formula; space group; case; theory; remark; result
180° ferroelectric domain wall parallel to (010) in the polar orthorhombic (Pca2_1) phase of Hf0.75Zr0.25O2; -; with the tetragonal pattern kept and the polar layers shifted by half a cell, cations ordered with one Zr in each 12-atom cell; r²SCAN; not checked against measurements; "σ_DW 347.8 mJ/m²; barrier to translate the whole wall by one step with each O remaining in its original cation tetrahedron 62.0 mJ/m²; polarization jump across the domain wall, O kept within its cation tetrahedron 104.1 μC/cm²"
Si-N bond breaking by 2 HF (aqueous, Si3N4 cluster model Si(NHSiH3)2(OH)-NHSiH3); -; 3 further explicit waters, etchant at 1 mol/L, its parts already together, an alternative to the lowest path found, associative path; r2SCAN-D4/SMD//B3LYP-D4; "this method missed its lab check; the vibrations don't confirm a saddle; ωB97M-V's Si-N barriers are far below those from measured etch rates"; Gibbs free energy of activation ΔG‡ at 25 °C for the greatest climb from the reactants or any previously reached minimum 44.5 kJ mol⁻¹
all-amorphous Al2O3-on-In3GaZn2O8 stack; -; "In atom (bonded to 5 O at 2.05 to 2.40 Å; 3.2 Å from the defect's centre; 5.5 Å into the amorphous In3GaZn2O8 from the interface) at an O vacancy (charge +2; 2.8 Å into the amorphous In3GaZn2O8 from the interface) in a stack"; HSE06 ΔSCF; "atoms' shifts narrowly missed their lab check; one small model of the interface; includes a wider rearrangement of the stack; atoms move off their sites"; XPS binding-energy shift of In 3d from the same atom's defect-free value 0.38 eV
hexagonal Ru (ruthenium); P63/mmc; step edge parallel to [-12-10] (vicinal tilt toward (0001)) between (10-11) terraces, unreconstructed, terrace ending in a close pair of planes, one layer high, from the vicinal (20-23) surface with terraces 10.8 Å wide, second lowest-energy edge termination in PBEsol, whose least coordinated atom is Ru with 7 neighbours; r2SCAN+rVV10 on rescaled PBEsol geometries; "run without spin, though a magnetic state lies lower; such dipoles came out smaller than the few measured ones"; electric dipole moment of one repeat length of step (positive for work function change ΔΦ < 0) 0.203 D
the reaction CHCHCH* → C2H2* + CH* on Al-terminated θ-CuAl2(001); -; -; harmonic transition-state theory on r2SCAN+rVV10//rev-vdW-DF2; "the same calculation in rev-vdW-DF2 missed its lab check on barriers; a much lower path may exist"; "log10 of the forward rate constant in s⁻¹ at 200 °C -2.9; log10 of the forward rate constant in s⁻¹ at 300 °C -0.1; log10 of the forward rate constant in s⁻¹ at 400 °C 1.8; lg(k_rev/s⁻¹) at 300 °C, site-normalised, unit coverages -1.6"
rhombohedral Al5Mo; R-3c; Al antisite on the Mo site; PBEsol + dilute-defect thermodynamics; not checked against measurements; low-temperature effective formation energy at exact stoichiometry 0.93 eV
Si–Si bond scission in Si(SiH3)2(OH)-SiH3 (Si cluster model) by aqueous F⁻ in the presence of NH4⁺; -; 3 further explicit waters, etchant at 1 mol/L, its parts already together, associative path; ωB97M-V/SMD//B3LYP-D4; "this method missed its lab check; in ωB97M-V/SMD it lies below a neighboring minimum, so is no barrier from that side"; "Gibbs free energy ΔG at 25 °C of the second transition state, in which the Si–Si bond breaks, referenced to infinitely separated reactants 62.5 kJ mol⁻¹; free energy of the H-transfer transition state TS3 relative to the isolated reactants at 25 °C 60.3 kJ mol⁻¹"
amorphous InGaZnO4 (cooled at 3 K/ps); -; "O atom (bonded to 1 In, 2 Ga and 1 Zn; 2.72 Å from the defect) at interstitial H (charge +1; as a hydroxyl; nearest metals Zn at 2.5 Å, In at 2.6 Å, Ga at 2.9 Å, Zn at 2.9 Å and Zn at 3.1 Å)"; LAK on r2SCAN geometries; "such values missed their lab check; a learned potential made the glass; includes a lasting rearrangement of the glass"; C_Q (e²qQ/h) of ¹⁷O -4.21 MHz